Computed values

compound; space group; system; theory; remark; E_surf [J m⁻²]
O6VY3; Cmc2_1; (100) surface; DFT-r2SCAN; -; 1.28
Ga2GeSe; P-4m2; (101) surface; r2SCAN+rVV10; may be polar; 0.92
BCuHg2S4; I-4; (110) surface; r2SCAN+rVV10; -; 0.51
kesterite-type copper magnesium tin selenide; -; (112) surface; DFT-r2SCAN; may be polar; 0.48
N5NaTa3; Cmcm; (110) surface; DFT-r2SCAN; -; 1.18
CuSi4Zr2; Cmcm; (170) surface; r2SCAN+rVV10; -; 1.93
YbNi4Cd; F-43m; (211) surface; DFT-r2SCAN; -; 1.80
Sm-type lithium; -; (01-15) surface; DFT-r2SCAN; -; 0.49
AsCoMn; Pnma; (100) surface; DFT-r2SCAN; -; 1.14
chalcopyrite BeGeP2; -; (102) surface; DFT-r2SCAN; -; 1.18
Ba3SiO; Pnma; (001) surface; DFT-r2SCAN; -; 0.51
AgCuHgSiS4; Pc; (010) surface; DFT-r2SCAN; -; 0.21
AcAlO3; Pm-3m; (110) surface; DFT-r2SCAN; -; 1.67
ordered CdGeAs1.5P0.5; C2; (310) surface; DFT-r2SCAN; -; 0.66
Mg2SnZr; P4/mmm; (112) surface; DFT-r2SCAN; -; 1.15
Ni5B3; I4/mcm; (001) surface, no spin; DFT-r2SCAN; -; 2.28